With DFT-PBEsol, we obtain for C solute at the 52.2° asymmetric (3 -4 0)/(2 -11 10) boundary, Σ75, in FCC Rh (putative ground state, 1.85 solutes/nm²) (remark: not checked against measurements) a mean solute segregation energy relative to the most stable bulk Rh site (negative for binding) of -0.76 eV.